crystal & symmetry & system & functional & remark & result \\
\hline
Mg$_2$Sn$_2$GeO$_8$ & C2 & - & AK13 & doubtful & hole mass (harmonic mean over directions) 3.150 m_e \\
Pd$_3$Se$_2$ & Cmcm & (100) surface, 5.4 Å thin film & DFT (LDA) & doubtful: it includes the strain energy of another functional's geometry & surface energy 0.79 J/m² \\
Ag$_2$CuVTe$_4$ & P$\bar{4}$2m & Co-for-Cu substitution, 1 in every 4 substituted & PET-OMat-S (machine-learned potential) & - & substitution energy 0.34 eV \\
Ti$_8$ZnSb$_2$ & P$\bar{1}$ & neutral vacant Ti site (site 3 of 4), 33 atoms/cell & DFT-PBEsol & doubtful: it relaxed to a cell whose proportions differ from the given one's by over 8% & density of states within about 0.4 eV of the Fermi level 1.160 states/eV per atom \\
Ir2Al3 & P-3m1 & - & OFR2 & - & density of states within about 0.4 eV of the Fermi level 0.482 states/eV per atom \\
W$_4$MoS$_{10}$ & R3m & As-for-S substitution (site 5 of 10), 1 in every 30 substituted & HSE06+D3(BJ) & - & calculated widest gap near the Fermi level 0.613 eV; calculated gap between filled and empty levels 0.000 eV \\
Pd$_8$SbTe$_2$ & C2/m & (100) surface, 21.4 Å thin film & PET-OMat-S (machine-learned potential) & - & surface energy 0.45 J/m² \\
MgZn$_2$S$_2$Te & Imm2 & (100) surface, 10.0 Å thin film & PBEsol+U & - & ionization energy 5.27 eV \\
InGa$_5$Se$_2$S$_4$ & Cm & - & HSE06+D3 & - & lattice constant a 16.32 Å; lattice constant b 3.690 Å; lattice constant c 11.70 Å; density 4.345 g/cm³; mean distance to the nearest neighbour 2.377 Å; β of the conventional cell 125.6 ° \\
Y$_2$IrRh & P4/mmm & - & DFT-HSE06 & - & density of states within about 0.4 eV of the Fermi level 0.326 states/eV per atom \\
Pd$_9$Sn$_2$Pb & P$\bar{3}$m1 & - & DFT-r2SCAN & - & density of states within about 0.4 eV of the Fermi level 0.455 states/eV per atom; energy of mixing from Pd3Sn and Pd3Pb in the Pm-3m structure 2.393 meV/atom \\
Ti4Mo3Al9 & P4/mmm & neutral Mo vacancy (site 2 of 2), 32-atom cell & DFT-PBEsol & - & density of states within about 0.4 eV of the Fermi level 0.665 states/eV per atom \\
Cs2InBr5 & I4mm & - & DFT-r2SCAN & - & elastic constant C44 5.22 GPa; Poisson's ratio (Hill average) 0.316; longitudinal speed of sound in a polycrystal 2.022 km/s; transverse speed of sound in a polycrystal 1.048 km/s; elastic Debye temperature 100.4 K \\
SrZnGa & P6$_3$/mmc & Ni-for-Zn substitution, 1 in every 8 substituted & DFT-r2SCAN & doubtful: it relaxed to a cell whose proportions differ from the given one's by over 8% & density of states within about 0.4 eV of the Fermi level 0.695 states/eV per atom \\
Ga2SeS & R3m & sheet, 1 layer & PBE0@PBE & doubtful & electron affinity 2.93 eV \\
Al$_6$SO$_2$Se$_6$ & Imm2 & - & DFT-r2SCAN & - & formation energy -1.45 eV per atom \\